First-principles data

compound  space group  system  theory  remark  result
HfZrCl$_4$Br$_4$  P2  -  DFT-LDA  -  volume per atom 27.2 Å3/atom
InAlO$_3$  R3c  (11-20)-oriented surface, 7.7 Å slab  DFT (PBEsol)  -  calculated smallest valence-to-conduction band gap at the same k-point 1.805 eV
ZrTiGeSi$_3$  C2  (100)-oriented surface, 8.7 Å slab  WC  -  DOS near E$_F$ (about ±0.2 eV) 0.487 states/eV per atom
TiIrCuAl  F-43m  neutral Cu$_{Al}$, 32 atoms per supercell  DFT (PBEsol)  -  DOS near E$_F$ (about ±0.4 eV) 0.672 states/eV per atom
Mg$_3$Y$_3$PdGa$_2$  P31m  neutral Ga$_{Mg}$, 27-atom supercell, elemental reference states  rMS-RPBEl  doubtful: it includes the strain energy of another functional's geometry  formation energy -0.77 eV
Y$_2$NiF$_8$  C2/m  (110)-oriented surface, 5.5 Å slab  r2SCAN meta-GGA  -  surface energy σ 1.14 J/m^2
FeNiAs  P31m  neutral Fe vacancy, 27-atom cell  HSE06 hybrid DFT  not the ground state  DOS near E$_F$ (about ±0.4 eV) 0.244 states/eV per atom; degree of spin polarisation around E$_F$ 18.15 %; total spin moment m$_s$ of the cell 21.69 Bohr magnetons; largest on-site spin moment 3.282 Bohr magnetons
HfTiNi$_2$Si$_2$  Pmn2$_1$  neutral Va$_{Ni}$ (12-fold site), 24-atom supercell, elemental reference states  SOGGA  doubtful: it includes the strain energy of another functional's geometry  formation energy 2.69 eV
La$_8$RhGe$_5$  I-4  neutral N$_{i}$, 28-atom supercell, elemental reference states  r2SCAN+SOC  doubtful: it includes the strain energy of another functional's geometry  formation energy -1.79 eV
TiAgAl$_2$  P4mm  -  PET-OMat-S (machine-learned potential)  -  elastic stiffness constant C$_{11}$ 145.2 GPa; elastic stiffness constant C$_{12}$ 62.98 GPa; elastic stiffness constant C$_{13}$ 101.8 GPa; elastic stiffness constant C$_{33}$ 86.25 GPa; elastic stiffness constant C$_{44}$ 67.78 GPa
Ti3Ta2NbRu6  P4mm  neutral Ta vacancy (next to 8 Ru, 4 Ta and 2 Ti), 24-atom cell, from the pure elements  r2SCAN meta-GGA  -  formation energy 1.21 eV
Ba3NbTi2O9  P-3m1  neutral Nb-on-Ti antisite, 30-atom cell  MS-PBEl  -  DOS near E$_F$ (about ±0.4 eV) 0.219 states/eV per atom
Hf4NiGe  I422  neutral Ge-on-Ni antisite, 24-atom cell  r2SCAN meta-GGA  -  DOS near E$_F$ (about ±0.4 eV) 0.867 states/eV per atom
IrAl$_2$  P31m  Sn$_{Al}$ (13-fold site), 1/36 substitution  OFR2  doubtful: it includes the strain energy of another functional's geometry  ΔE$_{sub}$ 1.41 eV
Cs$_3$Ag$_3$As$_2$  R-3m  -  HSE06 hybrid DFT  -  volume per atom 34.3 Å3/atom
GaAl$_3$PAs$_3$  Amm2  Sn$_{As}$ (next to 4 Al), 1/18 substitution  AM05  doubtful: it includes the strain energy of another functional's geometry  ΔE$_{sub}$ 2.57 eV